{"compound": "Ti3Y2O9", "space_group": "Pnma", "method": "r2SCAN", "average Bader charge of Y [e]": 2.24, "average Bader charge of Ti [e]": 2.35, "average Bader charge of O [e]": -1.28}
{"compound": "Fe9Co7", "space_group": "Pm-3m", "method": "r2SCAN", "average Bader charge of Fe [e]": 0.21, "average Bader charge of Co [e]": -0.26}
{"compound": "LuAsSe", "space_group": "Pnma", "method": "r2SCAN", "average Bader charge of Lu [e]": 1.85, "average Bader charge of As [e]": -0.58, "average Bader charge of Se [e]": -1.27}
{"compound": "Fe6MnTi5", "space_group": "Immm", "method": "r2SCAN", "average Bader charge of Ti [e]": 1.19, "average Bader charge of Mn [e]": 0.09, "average Bader charge of Fe [e]": -1.01}
{"compound": "Ga4IrNi3", "space_group": "I4/mmm", "method": "r2SCAN", "average Bader charge of Ni [e]": -0.27, "average Bader charge of Ir [e]": -1.17, "average Bader charge of Ga [e]": 0.50}
{"compound": "Mg2BiTlO6", "space_group": "R3", "method": "r2SCAN", "average Bader charge of Tl [e]": 1.62, "average Bader charge of Bi [e]": 2.54, "average Bader charge of Mg [e]": 1.76, "average Bader charge of O [e]": -1.28}
{"compound": "InNaK2H6", "space_group": "Fm-3m", "method": "r2SCAN", "average Bader charge of K [e]": 0.82, "average Bader charge of Na [e]": 0.82, "average Bader charge of In [e]": 1.21, "average Bader charge of H [e]": -0.61}
{"compound": "ZnCuRb2F6", "space_group": "Pmmm", "method": "r2SCAN+U", "average Bader charge of Rb [e]": 0.90, "average Bader charge of Cu [e]": 1.46, "average Bader charge of Zn [e]": 1.51, "average Bader charge of F [e]": -0.80}
{"compound": "Ni2FeSi", "space_group": "P4/mmm", "method": "r2SCAN", "average Bader charge of Ni [e]": -0.27, "average Bader charge of Fe [e]": 0.35, "average Bader charge of Si [e]": 0.18}
{"compound": "RuCaAs2", "space_group": "P4/nmm", "method": "r2SCAN", "average Bader charge of Ca [e]": 1.43, "average Bader charge of Ru [e]": -0.23, "average Bader charge of As [e]": -0.60}
{"compound": "Cr3CsSe3", "space_group": "P63/m", "method": "r2SCAN", "average Bader charge of Cs [e]": 0.81, "average Bader charge of Cr [e]": 0.82, "average Bader charge of Se [e]": -1.09}
{"compound": "laurionite-type barium chloride hydroxide", "method": "r2SCAN", "average Bader charge of Ba [e]": 1.63, "average Bader charge of O [e]": -1.34, "average Bader charge of H [e]": 0.53, "average Bader charge of Cl [e]": -0.81}
{"compound": "NiSc2Si", "space_group": "P21/m", "method": "r2SCAN", "average Bader charge of Sc [e]": 1.52, "average Bader charge of Ni [e]": -1.48, "average Bader charge of Si [e]": -1.57}
{"compound": "ScSrP", "space_group": "P4/nmm", "method": "r2SCAN+rVV10", "average Bader charge of Sr [e]": 1.03, "average Bader charge of Sc [e]": 1.31, "average Bader charge of P [e]": -2.34}
{"compound": "PbCaK2Sb2", "space_group": "Ibam", "method": "r2SCAN+rVV10", "average Bader charge of K [e]": 0.77, "average Bader charge of Ca [e]": 1.35, "average Bader charge of Pb [e]": 0.16, "average Bader charge of Sb [e]": -1.52}
{"compound": "chromium phosphorus tetrasulfide", "space_group": "C2/m", "method": "r2SCAN+rVV10", "average Bader charge of Cr [e]": 1.40, "average Bader charge of P [e]": 1.54, "average Bader charge of S [e]": -0.73}
{"compound": "MoTiC2", "space_group": "R3m", "method": "r2SCAN", "average Bader charge of Ti [e]": 1.78, "average Bader charge of Mo [e]": 1.37, "average Bader charge of C [e]": -1.58}
{"compound": "NaZn2(SO3)2(OH)·H2O", "space_group": "P-1", "method": "r2SCAN+rVV10", "average Bader charge of Na [e]": 0.90, "average Bader charge of Zn [e]": 1.43, "average Bader charge of H [e]": 0.63, "average Bader charge of S [e]": 2.60, "average Bader charge of O [e]": -1.35}
{"compound": "Ag4Y3Ca", "space_group": "P4/mmm", "method": "r2SCAN", "average Bader charge of Ca [e]": 1.33, "average Bader charge of Y [e]": 1.59, "average Bader charge of Ag [e]": -1.52}
{"compound": "Y4Ni2GaGe4", "space_group": "C2/m", "method": "r2SCAN", "average Bader charge of Y [e]": 1.61, "average Bader charge of Ni [e]": -0.62, "average Bader charge of Ga [e]": -0.73, "average Bader charge of Ge [e]": -1.12}
{"compound": "La5Au", "space_group": "Cm", "method": "r2SCAN", "average Bader charge of La [e]": 0.35, "average Bader charge of Au [e]": -1.75}
{"compound": "ordered Pd3Te0.5Se0.5", "space_group": "Amm2", "method": "r2SCAN", "average Bader charge of Pd [e]": -0.04, "average Bader charge of Te [e]": 0.37, "average Bader charge of Se [e]": -0.13}
{"compound": "Al3Au2Sc3", "space_group": "P-62m", "method": "r2SCAN", "average Bader charge of Sc [e]": 1.57, "average Bader charge of Au [e]": -2.17, "average Bader charge of Al [e]": -0.12}
{"compound": "VPu2K2S6", "space_group": "C2/m", "method": "r2SCAN+rVV10", "average Bader charge of K [e]": 0.82, "average Bader charge of Pu [e]": 1.90, "average Bader charge of V [e]": 1.49, "average Bader charge of S [e]": -1.16}
{"compound": "HfNi2Te3", "space_group": "P21/m", "method": "r2SCAN+rVV10", "average Bader charge of Ni [e]": -0.16, "average Bader charge of Hf [e]": 1.70, "average Bader charge of Te [e]": -0.46}
{"compound": "ordered In3.5Ga1.5Sn", "space_group": "P2/m", "method": "r2SCAN", "average Bader charge of In [e]": 0.11, "average Bader charge of Ga [e]": -0.22, "average Bader charge of Sn [e]": -0.06}
{"compound": "Al2CaSiO6", "space_group": "C2", "method": "r2SCAN", "average Bader charge of Ca [e]": 1.62, "average Bader charge of Al [e]": 2.58, "average Bader charge of Si [e]": 3.32, "average Bader charge of O [e]": -1.69}
{"compound": "CoCa2", "space_group": "Pnma", "method": "r2SCAN+rVV10", "average Bader charge of Ca [e]": 0.91, "average Bader charge of Co [e]": -1.82}
{"compound": "Ga2Ir3Ti2", "space_group": "R-3m", "method": "r2SCAN", "average Bader charge of Ti [e]": 1.58, "average Bader charge of Ir [e]": -1.41, "average Bader charge of Ga [e]": 0.53}
{"compound": "Sc12TiAl3", "space_group": "P4/mmm", "method": "r2SCAN", "average Bader charge of Sc [e]": 0.84, "average Bader charge of Ti [e]": -2.18, "average Bader charge of Al [e]": -2.36}
{"compound": "ordered Hf0.5Ti1.5As", "space_group": "I4mm", "method": "r2SCAN", "average Bader charge of Hf [e]": 1.28, "average Bader charge of Ti [e]": 0.87, "average Bader charge of As [e]": -1.95}
{"compound": "lithium silicofluoride", "space_group": "P321", "method": "r2SCAN", "average Bader charge of Li [e]": 0.93, "average Bader charge of Si [e]": 3.42, "average Bader charge of F [e]": -0.88}